At the rVV10 level, TiF (R3̄m, rhombohedral) (at 6 GPa) shows a density of states within about 0.2 eV of the Fermi level of 0.338 states/eV per atom and a mean Fermi velocity of 1.610 10⁵ m/s.

According to LDA, CaInN (P4/nmm, tetragonal) has a density of states within about 0.2 eV of the Fermi level of 0.122 states/eV per atom.

According to LDA, CaPtP (P63/mmc) has a density of states within about 0.2 eV of the Fermi level of 0.502 states/eV per atom.

According to r²SCAN, Au₂AgSn₃In₂ (C222, orthorhombic) (on the lattice of Au2Ni3AgIn2) has a density of states within about 0.2 eV of the Fermi level of 0.319 states/eV per atom.

At the r2SCAN+rVV10 level, MoFe2AlN (P4/mmm) shows a density of states within about 0.2 eV of the Fermi level of 0.423 states/eV per atom, a spin polarisation near the Fermi level of -83.74 % and a largest spin moment on one atom of 2.278 μB.

According to GGA-PBEsol, Ti₆IrBi (Pm3̄, cubic) (+0.5% biaxial strain in the (001) plane) has a density of states within about 0.2 eV of the Fermi level of 1.097 states/eV per atom, an energy relative to the unstrained cell of 0.676 meV/atom and a mean in-plane stress, positive in tension of 1.256 GPa.

At the HLE17 level, NbWS2Te2 (P-6m2) (on the lattice of TiWS2Te2) shows a density of states within about 0.2 eV of the Fermi level of 0.897 states/eV per atom.

At the MS-PBEl level, Co₂NiGe₂ (R3m, rhombohedral) shows a density of states within about 0.2 eV of the Fermi level of 0.513 states/eV per atom.

At the WC level, TaNiSi (F4̄3m, cubic) (+2% biaxial strain in the (001) plane) shows a density of states within about 0.2 eV of the Fermi level of 0.756 states/eV per atom and a mean Fermi velocity of 3.718 10⁵ m/s.

At the SCAN+rVV10 level, Zr₂CoNi (P2₁/m, monoclinic) (-0.5% biaxial strain in the (001) plane) shows a density of states within about 0.2 eV of the Fermi level of 0.815 states/eV per atom.

At the HSE06 level, eta-AuSn₄ (Ccce, orthorhombic) (+3% uniaxial strain along [100]) shows a density of states within about 0.2 eV of the Fermi level of 0.411 states/eV per atom and a uniaxial stress, positive in tension of 2.141 GPa.

According to HISS+SOC, Hf3TaC2N2 (Cmmm) (on the lattice of Hf3ZrC2N2) has a density of states within about 0.2 eV of the Fermi level of 0.225 states/eV per atom.

According to GGA-PBEsol, W₇Cu (C2/m, monoclinic) has a density of states within about 0.2 eV of the Fermi level of 0.498 states/eV per atom, a shear modulus (Hill average) of 122.4 GPa, a Young's modulus (Hill average) of 323.1 GPa, a Poisson's ratio (Hill average) of 0.320, a longitudinal speed of sound in a polycrystal of 5.021 km/s and a transverse speed of sound in a polycrystal of 2.585 km/s.

According to r2SCAN-L, V₃Al (P4/mmm, tetragonal) (-2.4% biaxial strain in the (100) plane, other dimensions held) has a density of states within about 0.2 eV of the Fermi level of 0.774 states/eV per atom, a mean Fermi velocity of 2.653 10⁵ m/s, an energy relative to the unstrained cell of 20.42 meV/atom and a mean in-plane stress, positive in tension of -10.01 GPa.

According to r2SCAN+SOC, HfCuSi₂ (P4/nmm, tetragonal) has a density of states within about 0.2 eV of the Fermi level of 0.373 states/eV per atom.

At the LAK level, Zr6GaSi (P-6m2) shows a density of states within about 0.2 eV of the Fermi level of 0.538 states/eV per atom.

At the SCAN level, Zr2Si (I4/mcm) (+1.6% biaxial strain in the (001) plane, other dimensions held) shows a density of states within about 0.2 eV of the Fermi level of 0.453 states/eV per atom.

At the LDA level, hexagonal ZrO (+1.6% uniaxial strain along [1-100], other dimensions held) shows a density of states within about 0.2 eV of the Fermi level of 0.067 states/eV per atom.

At the LDA level, IrIn₂ (Fm3̄m, cubic) shows a density of states within about 0.2 eV of the Fermi level of 0.474 states/eV per atom, a mean Fermi velocity of 8.523 10⁵ m/s, a shear modulus (Hill average) of 36.15 GPa, a Young's modulus (Hill average) of 99.41 GPa, an elastic constant C11 of 178.2 GPa and an elastic constant C12 of 109.8 GPa.

At the GGA-PBEsol level, Ta₅Fe (P4/mmm, tetragonal) (+2.4% biaxial strain in the (100) plane) shows a density of states within about 0.2 eV of the Fermi level of 0.866 states/eV per atom, a spin polarisation near the Fermi level of 6.49 %, a largest spin moment on one atom of 0.840 μB, an energy relative to the unstrained cell of 15.66 meV/atom and a mean in-plane stress, positive in tension of 5.885 GPa.

At the GGA-PBEsol level, TiTa₂C₂ (Immm, orthorhombic) shows a density of states within about 0.2 eV of the Fermi level of 0.473 states/eV per atom, a shear modulus (Hill average) of 127.2 GPa, a Young's modulus (Hill average) of 322.7 GPa, a Drude plasma energy (mean over directions) of 4.463 eV, a resistivity times mean free path, ρλ (mean over directions) of 12.27 10⁻¹⁶ Ω m² and a Poisson's ratio (Hill average) of 0.268.

At the MS2 level, Li₃Ga (Fm3̄m, cubic) (-2.4% biaxial strain in the (110) plane) shows a density of states within about 0.2 eV of the Fermi level of 0.379 states/eV per atom, a mean Fermi velocity of 8.315 10⁵ m/s, an energy relative to the unstrained cell of 4.749 meV/atom and a mean in-plane stress, positive in tension of -2.006 GPa.

At the r²SCAN level, Ni2Cd3 (P-3m1) shows a density of states within about 0.2 eV of the Fermi level of 0.559 states/eV per atom.

At the LDA (VWN) level, IrNi₂InB (P4/mmm, tetragonal) shows a density of states within about 0.2 eV of the Fermi level of 0.522 states/eV per atom.